First-principles data

PET-OMat-S (machine-learned potential) predicts that L12 MnNi3 (Pm-3m) has a longitudinal speed of sound in a polycrystal of 5.917 km/s, a transverse speed of sound in a polycrystal of 3.257 km/s and an elastic Debye temperature of 482.4 K. PET-MAD-S 1.6 (machine-learned potential) gives Br1 Cs2 F6 S1 (Fm-3m) a longitudinal speed of sound in a polycrystal of 2.671 km/s, a transverse speed of sound in a polycrystal of 1.421 km/s and an elastic Debye temperature of 169.1 K.